First-principles data

Crystal, Space group, System, Functional, Theoretical band gap [eV], observed
rutile TiO₂, "P4₂/mnm, No. 136", "ε_[001] = +1.2%, uniaxial", DFT (PBE), 1.79, "unstrained TiO2 (rutile, P42/mnm): band gap = 3.0 eV (direct)"
ordered InP₀.₂As₀.₈, "I-4m2, No. 119", "ε_[110] = -1.5%, uniaxial", DFT-LDA, 0.00, -
NbTaS₂F₄, "P4/mmm, No. 123", "uniaxial strain ∥ [100]: -3%, transverse dimensions constant", DFT (PBE), 0.00, -
TaN, "P6₃/mmc, No. 194", (0001)-plane biaxial strain: -3%, r²SCAN+rVV10, 0.00, "unstrained TaN (ε, hexagonal B35): band gap = 0 eV (a metal, no gap)"
Zn₃HgSeSTe₂, "Cm, No. 8", -, PBE0, 1.82, -
Ge₂ZrTiO₆, "P4/mmm, No. 123", -, DFT (PBE), 1.07, -
CaS₂, "I4/mmm, No. 139", -, DFT (PBE), 1.17, -
In2Al2As2SbP, Pm, +2% biaxial strain in the (100) plane, GW (G0W0@PBEsol), 0.77, -
NiNbSi₂, "I-4m2, No. 119", -, DFT (PBEsol), 0.00, -
Ru₆La₂SiGe₃, "P-6m2, No. 187", -, r2SCAN meta-GGA, 0.00, -
HgGeNAs, P3m1, -, B3LYP, 0.00, -
Zr₂YNaO₆, "Amm2, No. 38", under an applied pressure of 1.5 GPa, HSE06@PBE, 4.96, -
Sr₂TeSeO₆, "Pm, No. 6", -, PBE0@PBE, 4.59, -
ZrHfSi2, P21/m, on the lattice of ZrTiSi2, DFT (PBE), 0.00, -
Nb₂S₂SeTe, "P3m1, No. 156", "ordering with P3m1 symmetry, 27% of pairs unlike", optB86b-vdW, 0.00, -
VZr₄C₅, "R-3m, No. 166", -, DFT (PBEsol), 0.00, -